Formula & Case & Method & Remark & Relative contribution of the named vibration to the band [%] \\
\hline
a-HfO$_2$ terminated by OH at an areal density of 6.7 nm⁻² & band of the antisymmetric Hf-O stretch of OH bonded to two Hf (the higher in wavenumber of 2 such; one mode per cell) at the reacting site after the step O-HfCl3* + H2O → O-HfCl2(OH)* + HCl (earlier: HfCl4 binds at O-H and loses Cl as HCl), 1.2 nm² cell & r2SCAN+rVV10 & one small patch, and a learned potential made the glass; the product may have lower forms; less sure, as it couples to atoms that were held & 78 \\
Q³ α-cristobalite SiO$_2$(101) surface (4.9 SiOH nm⁻²) & band of the bend of OH bonded to Si (mixed with the Si-O stretch of OH bonded to Si; the higher in wavenumber of 2 such; one mode per cell) at the reacting site before the step O-HfCl3* + tBuOH → O-HfCl2(OtBu)* + HCl (earlier: HfCl4 binds at O-H and loses Cl as HCl), 1.6 nm² cell & r2SCAN+rVV10 & - & 58 \\
hydroxylated α-Al2O3(0001), with 15.3 bridging OH per nm² & band of the rock of SiH2 bonded to Cl and O (mixed with the antisymmetric Al-O stretch of O bonded to two Al and Si; one mode per cell) at the reacting site after the step O-H* + SiH2Cl2 → O-SiH2Cl* + HCl, 1.4 nm² cell & r2SCAN+rVV10 & the product may have lower forms & 39 \\
Ru(0001) surface with a (2×2) overlayer of O in hcp hollows at 0.25 ML coverage & band of the rock of CH2 bonded to C and Zn (mixed with the rock of CH3 bonded to C; one mode per cell) at the reacting site after the step ZnEt2 → ZnEt* + Et*, 1.0 nm² cell & r2SCAN+rVV10 & the product may have lower forms & 74 \\
H-passivated Si(100)-2×1 surface made up of H–Si–Si–H dimers & band of the skeletal bend at N bonded to two C and Hf (mixed with the symmetric N-C stretch of CH2 bonded to C and N; rock of CH3 bonded to C; the highest in wavenumber of 3 such; one mode per cell) at the reacting site after the step Si-H* + Hf(NEt2)4 → Si-Hf(NEt2)3* + HNEt2, 1.2 nm² cell & r2SCAN+rVV10 & the product may have lower forms & 21 \\
β-Si$_3$N$_4$(0001) (OH: 6.0 nm⁻², NH: 6.0 nm⁻²) & band of the symmetric Hf-N stretch of N bonded to two C and Hf (mixed with the rock of CH3 bonded to N; symmetric N-C stretch of CH3 bonded to N; one mode per cell) at the reacting site after the step O-H* + Hf(NMe2)4 → O-Hf(NMe2)3* + HNMe2, 1.5 nm² cell & r2SCAN+rVV10 & the product may have lower forms; less sure, as it couples to atoms that were held & 44 \\